Computed values

compound  space group  case  method  remark  result
hydroxylated wurtzite ZnO(0001), with 5.6 bridging OH per nm²  -  ordered monolayer of the aminosilane C16H37NSi (O-H* + R-SiMe2(NMe2) → O-SiMe2R* + HNMe2, R = dodecyl)  BEEF-vdW on rev-vdW-DF2 geometries  not checked against measurements; the polar slab has an unscreened field; a small difference, which magnifies errors  ΔE per added molecule (2.22 → 2.77 molecules/nm², ΔE < 0 favorable) -1.6 eV
rutile SnO2  P42/mnm  Mn on Sn's site, net spin 4 μB at charge +1 and 3 μB at charge 0  DD-r²SCAN  such values missed their lab check  E_em for electron capture at q = +1 (vertical, if radiative) 1.82 eV; vertical photoionisation energy for hole release from charge state +1 2.17 eV
Zr on Ru's site in amorphous Ru72B28  -  mean over sites  r²SCAN  not checked against measurements; a learned potential made the glass; some hops don't start from their lowest state; only 1 site gave a value; sites were chosen for an easy hop of the host's atom  vacancy binding energy, E_b, with a neighbouring Ru vacancy (positive if attractive) 0.11 eV; migration energy for exchange with a neighbouring Ru vacancy 0.08 eV
perovskite BaTiO₃ with 2 Ba replaced by Nd and 2 Ti by Al in a supercell of 8 formula units  -  Cm structure, one quasi-random supercell, no external stress, pseudo-cubic axes a, b, c from shortest to longest  DFT-LDA  not checked against measurements; the cell is polar, so this may be a frozen ferroelectric's response; includes local shifts around the defects  ionic contribution to the polarization based on formal charges 8.8 μC/cm²
polar orthorhombic (Pca21) HfO2 with Gd on 6.25% of the cation sites and compensating vacancies on 1.56% of the O sites  -  (111) film at -1% biaxial strain, one quasi-random Hf30Gd2O63 cell, uniform polarization reversal with the polar and spacer layers swapping roles  r²SCAN  not checked against measurements  barrier height for polarization switching 66.6 meV per formula unit; energy offset of the reversed-polarization state from the starting state, without dopant migration 18.9 meV per formula unit; P_s along c (ΔP/2) 49.6 μC/cm²
clean (001) face of HfO₂ in the monoclinic phase  -  surface O atom (bonded to Hf, and to W of the adsorbate; 1.1 Å above the adsorbate-free surface's top heavy atom) beside intact adsorbed WF6, adsorbate coverage of 0.95 per nm²  r²SCAN+rVV10  the surface is metastable, as it has a lower form; at best metastable, as a reacted form is lower; a bond of the surface opens  length of the O–Hf bond 2.44 Å; distance from surface O to the bonded W atom of the adsorbate 1.72 Å
amorphous Ga₂O₃  -  O atom (of a hydroxyl; neighbours Ga at 1.89 Å (which has 4 O), Ga at 1.92 Å (4 O); H at 0.973 Å; 0.97 Å from the defect) at interstitial H (charge +1; as a hydroxyl; nearest metals Ga at 2.4 Å, Ga at 2.5 Å, Ga at 2.7 Å, Ga at 3.0 Å and Ga at 3.5 Å)  r²SCAN with half a core hole  such values missed their lab check; a learned potential made the glass; includes a lasting rearrangement of the glass  O K-edge absorption onset shift relative to the same atom without the defect 1.99 eV; O K-edge XAS centroid shift vs. the same atom in the defect-free structure 1.14 eV
gallium nitride  -  (S_{N} + F_{N}) complex, lowest-energy configuration for each charge state  HSE  not checked against measurements  defect relaxation volume in charge state +1 at E_F = E_VBM 18.6 Å3; ΔV_rel (q = +1, E_F = E_C) 24.7 Å3; sensitivity of the defect formation energy to biaxial tensile strain in the (001) plane, charge state +1, electron chemical potential at the VBM -321 meV/%; rate of change of the formation energy with uniaxial-stress tensile strain along [100], q = +1, Fermi energy at the valence band edge, lowest value over orientations -177 meV/%; max. dE_f/dε over orientations (uniaxial stress ∥ [100], tensile ε > 0, q = +1, E_F = E_VBM) -17 meV/%
pristine Al(111) surface  -  reaction SiH2Cl2 → SiH2Cl* + Cl* (dissociative adsorption), 1.10 nm² slab cell  rev-vdW-DF2//r²SCAN+rVV10  not checked against measurements  E_ads before reaction (negative = bound) -0.84 eV; reaction energy with the separated reactants as the zero of energy, to the product -0.72 eV; reaction energy relative to the separated reactants, product at the best site found -0.96 eV
surface reaction SiCl₂_ad → SiCl_ad + Cl_ad on Si-terminated Mo₃Si(110) in the presence of 8.9 coadsorbed C per nm²  -  simulation cell of 1.35 nm² in the surface plane  rev-vdW-DF2  this method missed its lab check on clean surfaces' barriers; the saddle has no imaginary mode on a rigid slab; the surface itself rearranges; may include a further rebuilding of the surface  transition-state destabilisation relative to the clean surface, both energies referenced to the gas (positive = less stable) 0.48 eV
the gas-phase ligand exchange Ni(Me-amd)2 + BH3 → NiH(Me-amd) + BH2N(C(CH3)(NCH3))(CH3)  -  Me-amd: N,N'-dimethylacetamidinate  ωB97X-D3(BJ)  -  reaction entropy ΔS_r (298 K, 1 bar) 62.7 J/(mol K); vibrational zero-point term in Δ_rH 2.9 kJ/mol
reaction Rh(acac)(cod)* → Rh(cyclo[CH2CH2CHCHCH2CHCHCH])(acac)* + H* on Rh(211) precovered with 5.6 CH3 per nm²  -  1.78 nm² cell, acac: acetylacetonate, cod: 1,5-cyclooctadiene  rev-vdW-DF2  this method missed its lab check on clean surfaces' barriers; the clean surface was searched harder than the layer; it binds differently on the clean surface  transition-state destabilisation relative to the clean surface, both energies referenced to the gas (positive = less stable) 3.24 eV
amorphous ternary oxide containing indium and zinc in a mole ratio of 1 to 2  -  Zn atom (bonded to 4 O; 3.59 Å from the defect) at an O vacancy (charge +2; the missing O was bonded to 1 In and 3 Zn; nearest metals Zn at 2.5 Å, In at 2.8 Å, Zn at 2.9 Å, Zn at 3.0 Å and Zn at 3.1 Å)  r²SCAN  such values missed their lab check; a learned potential made the glass  ⁶⁷Zn NQCC (C_Q) 16.7 MHz; quadrupole asymmetry parameter η 0.15
vanadium nitride  P6̄m2  Cd diffusion via vacancies, replacing nitrogen, with a nitrogen-site vacancy as its partner  r²SCAN  a structure wasn't relaxed in its final electronic state  Bader charge on Cd at the saddle point -0.40 e; transition-state cadmium magnetic moment 0 μB; relaxation volume ΔV_rel at the transition state 20.3 Å3; nearest cadmium-vanadium distance at the transition state 2.27 Å; nearest cadmium-nitrogen distance at the transition state 2.62 Å
4H-silicon carbide  P6₃mc  (Ti_{Si} + Be_{Si}) complex, 4H polytype, charge -2, on the Si site with 4 C at 1.89 to 1.90 Å and the Si site with 4 C at 1.88 to 1.89 Å, atom: Be with 4 C at 1.88 to 1.92 Å, part of the defect  PBEsol ΔSCF on r²SCAN geometries  such values missed their lab check, which had only other elements  Be 1s XPS chemical shift vs. Be on the Si site (q = -2) 0.16 eV
cadmium telluride  -  Tiᵢ  DD-RSH-CAM  a lower state may be missing; this method missed its lab check on levels  zero-phonon line for hole capture in charge state +1 1.63 eV; lattice relaxation energy for hole capture by the +1 charge state 0.22 eV; mean energy of the phonons coupled to hole capture by a centre of charge +1 16 meV; lower bound on the Huang–Rhys factor S for hole capture in charge state +1 13.9; classical hole capture barrier (q = +1) 2.27 eV; E_em (radiative h⁺ capture, initial charge +1) 1.41 eV
gallium arsenide  -  (O_{As} + B_{Ga}) complex, charge 0, spin 1/2, about C3v symmetry, nucleus: As with 1 B at 2.06 Å and 3 Ga at 2.47 to 2.49 Å, 2.06 Å from the atom with the most spin, mean of 3 alike  DD-PBE0 on HSE06 geometries  this charge is never the stable one; the isotropic part lacks core polarization  ⁷⁵As isotropic hyperfine coupling constant a_iso -23.3 MHz; ⁷⁵As anisotropic hyperfine constant b (A∥ = a + 2b) 3.13 MHz
short-circuited W(110)/Hf₀.₅Zr₀.₅O₂(001)/W(110) capacitor with a polar Pca2_1 film  -  film 8 cation planes thick, ordered alloying, bcc W at the film's in-plane lattice constant, sharp monodomain, cubic fluorite reference for P, Mo monolayer substituting the top electrode's film-side first plane, polarization pointing from the top interface toward the bottom  r²SCAN+rVV10  not checked against measurements  ratio of the out-of-plane polarization in the middle of the film to that of the bulk 106 %
N₅Ta₄  I4/m  Fᵢ, HF and H₂ partial pressures of 1 bar each, compound formation neglected  PBEsol on rescaled r²SCAN geometries  not checked against measurements  log10 of the fluorine solubility (atoms per host atom) at 100 °C -49.9; log10 of the fluorine solubility (atoms per host atom) at 400 °C -29.8; log10 of the fluorine solubility (atoms per host atom) at 800 °C -20.4
bixbyite In2O3  Ia-3  Co on In's site, charge -1, spin 3/2, on the In site with 6 O at a mean 2.19 Å, about C2 symmetry, nucleus: O with 3 In at 2.11 to 2.16 Å and 1 Co at 2.24 Å, 2.24 Å from the atom with the most spin, mean of 2 alike  DD-PBE0 on HSE06 geometries  -  ¹⁷O A_iso -8.41 MHz; anisotropic ¹⁷O hyperfine coupling constant b (A∥ = a + 2b) -2.47 MHz; nuclear quadrupole coupling constant of ¹⁷O 2.71 MHz; spin density integrated over the atom's Voronoi cell 0.031 electrons
cuprite copper(I) oxide  -  (Zn_{Cu} + Zn_{Cu}) complex, lowest-energy configuration for each charge state  HSEsol  not checked against measurements  Ω_rel at q = 0 4.4 Å3; lowest (most negative or least positive) strain derivative of the formation energy among defect orientations, (001) biaxial tension, q = 0 -39 meV/%; biaxial strain coefficient of the defect formation energy ((001) plane, tensile positive), highest value over all orientations, charge state 0 6 meV/%; minimum ∂E_form/∂ε over orientations, uniaxial tension along [110] with lateral relaxation, charge state 0 -32 meV/%; rate of change of the formation energy with uniaxial-stress tensile strain along [110], q = 0, highest value over orientations 8 meV/%
gaseous InC6H16NO in the saturated vapor over solid In2(dmae)2(Me)4  -  molecular crystal, space group Pna21  rev-vdW-DF2  this method missed its lab check on differences between like compounds; melting and decomposition are ignored; this method overstates metal-organics' vapor pressures, on average over tenfold; this functional's sublimation energies depend on the pseudopotentials  mole fraction in the saturated vapor at a total pressure of 1 Torr 0.0013
AlN(0001) with its top Al layer fully capped by OH and H₂O in a 3:1 ratio  -  surface O atom (bonded to H and Al; accepting an H bond from O; level with the adsorbate-free surface's top heavy atom) beside reacted acetic acid (split into C2H3O2 (on Al) and H (on O)), adsorbate coverage of 1.00 per nm²  r²SCAN on r²SCAN+rVV10 geometries  the slab has an unscreened polarization field; the surface is metastable, as it has a lower form; other products may be lower  ground-state Bader charge of O -1.44 e; net Bader charge of the core-ionized oxygen atom, core-hole charge included -0.84 e
aluminum phosphide  F4̄3m  fully relaxed (111)[112̄] shear deformation  r²SCAN  on a k-mesh that may miss the band edges  calculated bandgap under a shear strain of 17.5% 0.87 eV; calculated bandgap under a shear strain of 21% 0.66 eV; calculated bandgap under a shear strain of 24.5% 0.43 eV; calculated bandgap under a shear strain of 28% 0.19 eV; calculated bandgap under a shear strain of 31.5% 0.00 eV; calculated bandgap under a shear strain of 35% 0.00 eV
m-HfO₂ (1̄11) slab in vacuum (P21/c, 6 cation layers)  -  2 substitutional Y (Hf site, central layers) and 1 V_O per 44 Å² supercell, clean slab  r²SCAN+rVV10  not checked against measurements  ECN_av(Y) 6.4; mean yttrium bond length ⟨d⟩ 2.262 Å; average Bader charge on the yttrium atoms 2.24 e; d_min(Y–Y) 3.54 Å; minimum Y–oxygen vacancy separation 1.94 Å; bond-vector change averaged over bonds far from the dopants 0.06 Å
bare Ru(0001)  -  band of the Ru-O stretch of O bonded to Mo and Ru (mixed with the Mo-Cl stretch of Cl bonded to Mo; the higher in wavenumber of 2 such; one mode per cell) at the reacting site after the step MoO2Cl2 → MoO2Cl* + Cl*, 1.0 nm² cell  r²SCAN+rVV10  not checked against measurements; the product may have lower forms  IR intensity per cell from the dynamic dipole normal to the surface 23 km/mol
Al diffusion along the Σ19 (331)[1-10] symmetric tilt grain boundary in fcc Cu  -  -  RPBE  the same calculation in r2SCAN missed its lab check  segregation energy, E_seg, with respect to the most stable bulk site in Cu (negative for attraction) -0.06 eV
reaction ZrCpCl3* + SiH3* → ZrCpCl2* + SiH3Cl* on Si-terminated ZrSi2(021) (axes c < a < b)  -  -  harmonic transition-state theory on RPBE//rev-vdW-DF2  -  log10 of the site-normalized forward rate constant in s⁻¹ at unit coverages, 200 °C -1.4; log10 of the site-normalized forward rate constant in s⁻¹ at unit coverages, 300 °C 1.0; log10 of the site-normalized forward rate constant in s⁻¹ at unit coverages, 400 °C 2.7; log10 of the reverse rate coefficient in s⁻¹ per surface site at 300 °C, for unit coverages of the reacting species 4.7
α-cristobalite SiO2(101) with 4.9 single silanols per nm²  -  reaction O-Sn(NMe2)(OH)2* + H2O → O-Sn(OH)3* + HNMe2 (co-reactant's ligand exchange; following O-H* + Sn(NMe2)4 → O-Sn(NMe2)3* + HNMe2 and then O-Sn(NMe2)3* + H2O → O-Sn(NMe2)2(OH)* + HNMe2 and then O-Sn(NMe2)2(OH)* + H2O → O-Sn(NMe2)(OH)2* + HNMe2; the grafted Sn is bonded to one O of the surface), 1.63 nm² cell  HSE06-D3(BJ)//r²SCAN+rVV10 with a CCSD(T) cluster correction  r2SCAN+rVV10 missed its lab check on barriers  ΔE‡ relative to the adsorbed reactants 0.36 eV; transition-state energy relative to the separated reactants -0.27 eV; E(TS) − E(adsorbed products) 1.03 eV; overall activation energy (maximum energy increase from any state to any later state, including desorption) 1.30 eV
CuAl2  I4/mcm  randomly placed interstitial B atoms, 11.9 per 100 lattice sites  r²SCAN on PBEsol geometries  the interstitials may not be on their most stable site  approximate relative contribution of copper to the PDOS at E_F 50 %; approximate relative contribution of aluminum to the PDOS at E_F 36 %; approximate relative contribution of boron to the PDOS at E_F 14 %
AlCTi₂  P6₃/mmc  F bound to the Ti vacancy, F coordinated by 3 Ti, one Al displaced from its lattice site onto the Ti sublattice  r²SCAN  -  minimum F-Ti distance 2.10 Å; F offset from the closest perfect-lattice Al position (a vacancy) 1.07 Å
breakdown of Zn(C₂H₅)₂* into Zn(C₂H₅)* and C₂H₅* on an Mo(110) surface carrying a preadsorbed I layer of 5.3 atoms per nm²  -  simulation cell of 1.12 nm² in the surface plane  harmonic transition-state theory on optB88-vdW//rev-vdW-DF2  the same calculation in rev-vdW-DF2 missed its lab check on clean surfaces' barriers; may be too fast, as any rise to the separated fragments isn't counted  log₁₀ of the forward rate constant k_f (s⁻¹) at 200 °C 11.6; log₁₀ of the forward rate constant k_f (s⁻¹) at 300 °C 11.8; log₁₀ of the forward rate constant k_f (s⁻¹) at 400 °C 11.9; base-10 logarithm of the reaction probability per incident gas molecule at 300 °C, if not blocked by the layer 0.0